Calculated properties

the gas-phase ligand exchange HfCl4 + Al(C2H5)3 → Hf(C2H5)Cl3 + Al(C2H5)2Cl / transition-state theory with Eckart tunneling on PW6B95-D3(BJ)//ωB97X-D3(BJ) (remark: not checked against measurements; a lower saddle may exist; overstated, as the saddle lies below the reactants) / log10(k∞/cm³ molecule⁻¹ s⁻¹) at 100 °C: -12.8 / log10(k∞/cm³ molecule⁻¹ s⁻¹) at 200 °C: -13.4 / log10(k∞/cm³ molecule⁻¹ s⁻¹) at 300 °C: -13.7 / log10(k∞/cm³ molecule⁻¹ s⁻¹) at 400 °C: -13.8
amorphous InGaZnO4, In atom (bonded to 5 O; to 6 O without the defect; 3.03 Å from the defect) at an O vacancy holding one H (charge -1; as H on metal; the missing O was bonded to 3 In and 1 Zn; nearest metals Zn at 1.5 Å, Zn at 1.7 Å, Zn at 1.8 Å, Zn at 2.4 Å and Zn at 3.2 Å) / r²SCAN (remark: such values missed their lab check, which had only other elements; a learned potential made the glass; metals trap two of the electrons, and in HSE06 such forms are almost never as stable as charge +1; includes a lasting rearrangement of the glass) / ¹¹⁵In quadrupolar coupling constant C_Q: -252 MHz / asymmetry ηQ of the quadrupole coupling tensor: 0.82